Calculated properties

1. LaHg2 (P6/mmm, no. 191): r²SCAN resistivity–mean free path product 13.3 10⁻¹⁶ Ω m², resistivity × electron MFP, best axis 8.5 10⁻¹⁶ Ω m², product of bulk resistivity and mean free path along the least favourable axis 18.6 10⁻¹⁶ Ω m², spin polarization of the current (negative for minority spin) 12 %